Calculated properties

Compound  Symmetry  measured  Functional  Formation energy [eV atom⁻¹]
ScInHfS5  P-1  -  r2SCAN+rVV10  -1.55
Al₂Te₅Ti  P2₁/m, No. 11  -  r2SCAN+rVV10  -0.60
orthorhombic CaTiO3  Pnma  formation enthalpy = -1660.8 kJ/mol (perovskite, 298 K)  DFT (r2SCAN)  -3.46
BiC  C2/m, No. 12  -  r2SCAN+rVV10  0.04
PtGaAlO5  P-1  -  DFT (r2SCAN)  -1.90
orthorhombic Ga₂Se₃  -  Ga2Se3 (cubic, F-43m): formation enthalpy = -408.8 kJ/mol (298 K)  r2SCANh  -0.73
Ca₅Fe₂N₆  C2/c, No. 15  -  DFT (r2SCAN)  -0.82
Ag₄CdCs₂F₂₆Fe₆  Cm, No. 8  -  DFT (r2SCAN)  -2.37
Al₂BGaN₄  Pmn2₁, No. 31  -  DFT (r2SCAN)  -1.17
ordered CuTe₀.₂S₀.₈  P3̄m1, No. 164  -  r2SCAN+rVV10  -0.23
Mg₃NSb  P6₃/mmc, No. 194  -  DFT (r2SCAN)  -0.75
Ag₂F₆Li  C2/c, No. 15  -  HSEsol  -1.48
ordered FeGe₀.₂Si₀.₈  P2₁2₁2₁, No. 19  -  DFT (r2SCAN)  -0.18
CaSn₂Zn  P4/mmm, No. 123  -  DFT (r2SCAN)  -0.35
Ba₃Mo₂Nb₂O₁₂  Fdd2, No. 43  -  DFT (r2SCAN)  -2.85
S₅Sc₂Zn₂  I4/mmm, No. 139  -  r2SCAN+rVV10  -1.42
La2VTe5  P1  -  r2SCAN+rVV10  -1.36
NaFe4In5Mo6O32  P1  -  r2SCAN+U  -1.88
Ga3SbAs2  I222  -  r2SCAN+rVV10  -0.34
CrTe₄V  P2/m, No. 10  -  r2SCAN+rVV10  -0.40
In₃N  P4̄m2, No. 115  -  DFT (r2SCAN)  0.07
AlF₉GeTi  F23, No. 196  -  DFT (r2SCAN)  -3.33
SSb₄Te₂  R3̄m, No. 166  -  r2SCAN+rVV10  -0.12
RaBa4CaIn4NOF25  Pm  -  DFT (r2SCAN)  -3.26
C₂Cr₅Se  Cmmm, No. 65  -  DFT (r2SCAN)  -0.07
MgN₃TiY  Pnma, No. 62  -  DFT (r2SCAN)  -1.45
YHfSnN3  P21/m  -  r2SCAN+rVV10  -1.38
CdInSbTe  R3m, No. 160  -  r2SCAN+rVV10  -0.23
MgNaScTe₃  R3m, No. 160  -  DFT (r2SCAN)  -1.27
B₂Mg₄Sn  C2/m, No. 12  -  DFT (r2SCAN)  -0.09
AlN₅Ni₂Zr₂  P1, No. 1  -  DFT (r2SCAN)  -1.03
CaO₅Sc₂Sr  P2₁/m, No. 11  -  DFT (r2SCAN)  -3.51